First-principles data

single Cu adatom on the Cu_0.75Pt_0.25 surface alloy on Cu(100) (alloyed in the top layer only) by transition-state theory on RPBE with r2SCAN+rVV10's prefactor (remark: not checked against measurements; the added element's arrangement is assumed; the prefactor is assumed, and may be tenfold off) => rate per path of exchange with a surface atom (25 °C) 9.2e-06 s⁻¹, rate per path of exchange with a surface atom (100 °C) 0.032 s⁻¹, rate per path of exchange with a surface atom (250 °C) 340 s⁻¹, rate per path of exchange with a surface atom (400 °C) 58000 s⁻¹